Simulation summary

When CsRbGeCl4 (space group I4mm) (-1% uniaxial strain along [110]) is calculated with r²SCAN, the volume is 32.8 Å³ per atom.